DFT results

hexagonal Ta6Hf2N9 in No. 187 | r²SCAN | magnetization M: 0.00 μ_B/atom
tetragonal AlCsSi in No. 129 | r²SCAN | magnetization M: 0.00 μ_B/atom
Sc4Pd3Sn in Im-3m | r²SCAN | magnetization M: 0.00 μ_B/atom
Rb17CuC18O18N18 in C2 | r²SCAN | magnetization M: 0.00 μ_B/atom
orthorhombic HgCuPS4 in No. 33 | r²SCAN | magnetization M: 0.00 μ_B/atom
trigonal Al7O2 in No. 164 | r²SCAN+rVV10 | magnetization M: 0.00 μ_B/atom
rhombohedral InScTe2 in No. 166 | r²SCAN | magnetization M: 0.00 μ_B/atom
tetragonal Zn4Nd5Cl2 in No. 139 | r²SCAN+rVV10 (remark: 4f moments left out; the magnetic order is undecided) | magnetization M: 0.04 μ_B/atom
tetragonal Au2Pd2Ni in No. 139 | r²SCAN+rVV10 | magnetization M: 0.00 μ_B/atom
tetragonal Ti2Ba25Cs2O28 in No. 99 | r²SCAN+rVV10 | magnetization M: 0.00 μ_B/atom
tetragonal Ti4Hf8ScMg3N16 in No. 139 | r²SCAN | magnetization M: 0.00 μ_B/atom
CoScAlO4 in P2/m | r²SCAN+U | magnetization M: 0.00 μ_B/atom
orthorhombic Pt4Ni7Te in No. 71 | r²SCAN (remark: the magnetic order is undecided) | magnetization M: 0.57 μ_B/atom
monoclinic ZrScTe4 in No. 10 | r²SCAN+rVV10 | magnetization M: 0.00 μ_B/atom
rhombohedral Mg3GeTe in No. 166 | r²SCAN+rVV10 | magnetization M: 0.00 μ_B/atom
MgFeIr in P4/nmm | r²SCAN (remark: the magnetic order is undecided) | magnetization M: 1.16 μ_B/atom